DFT results

Formula  System  Functional  Remark  ²H quadrupole coupling constant C_Q [MHz]  Asymmetry ηQ of the quadrupole coupling tensor
InGaZnO4 in the amorphous phase  H atom (of a hydroxyl; nearest O at 0.981 and 1.90 Å; its O has In at 2.14 Å (which has 6 O), Zn at 2.21 Å (6 O)) at interstitial H (charge +1; as a hydroxyl; nearest metals Zn at 2.5 Å, Zn at 2.5 Å, In at 2.6 Å, In at 2.8 Å and In at 3.1 Å)  HSE06 on r²SCAN geometries  such values missed their lab check, which had only other elements; a learned potential made the glass; includes a lasting rearrangement of the glass  0.247  0.09